Calculations on Na$_{2}$LaNdO$_{4}$ [#119] (uniaxially strained by +2% along [110]) with DFT-PBEsol yield a length of lattice vector a of 4.770 Å, a unit-cell edge length c of 10.93 Å, a density of 5.249 g cm⁻³, an average nearest-neighbor distance of 2.384 Å, a minimum first-shell distance around O of 2.342 Å and a maximum first-shell bond length around oxygen of 2.423 Å. Calculations on 2H-LiNbS$_{2}$ (uniaxially strained by -3.6% along [11$\bar{2}$0]) with hybrid DFT (HSE06) yield a computed smallest valence-to-conduction band gap at the same k-point of 2.172 eV. With PET-MAD-S 1.6 (machine-learned potential), we obtain for Y2InN3 [P-3m1] a formation energy from the elements of -1.34 eV per atom. With DFT-PBEsol, we obtain for La$_{2}$O$_{3}$ [#191] ((0001) biaxial strain, ε = -2%) a total (electronic + ionic) dielectric constant of 17.6. In experiments on unstrained La2O3 (hexagonal, P-3m1), the static permittivity is 30.